DFT results

[HSE06 ΔSCF on r2SCAN geometries] monoclinic ZrO2 (P21/c), complex formed by Ge on the Zr site and Nb on the Zr site, charge +1, atom: Nb with 7 O at 1.92 to 2.32 Å, part of the defect (remark: such values missed their lab check, which had only other elements): Nb 3d core-level shift with respect to Nb_Zr in the +1 charge state = -0.24 eV
[HSE06 ΔSCF on r2SCAN geometries] monoclinic HfO2 (P21/c), complex formed by Nb on the Hf site and Sn on the Hf site, charge +1, atom: Nb with 7 O at 1.93 to 2.27 Å, part of the defect (remark: such values missed their lab check, which had only other elements): Nb 3d core-level shift with respect to Nb_Hf in the +1 charge state = -0.11 eV
[PBEsol ΔSCF on r2SCAN geometries] tungstenite (WS2) (P63/mmc), complex formed by Cl on the S site and Nb on the W site, 2H polytype, at the measured lattice, charge 0, atom: Nb with 5 S at 2.43 to 2.44 Å and 1 Cl at 2.50 Å, part of the defect (remark: such values missed their lab check, which had only other elements): Nb 3d core-level shift with respect to Nb_W in the -1 charge state = 0.67 eV